formula	space group	system	method	distance from the W atom to its nearest neighbour, Te (charge +3) [Å]	distance from the W atom to its nearest neighbour, Sb (charge +2) [Å]	distance from the W atom to its nearest neighbour, Te (charge 0) [Å]
Bi1 Sb1 Te3	#10	interstitial W (W$_{\mathrm{i}}$), an ordered alloy	HSE06	2.79	2.74	2.44